Stillinger-Weber (force field) predicts that Cd3HgZn4Se8 (R3m) has a lowest optical phonon at the zone centre (negative if imaginary) of 22.38 cm⁻¹.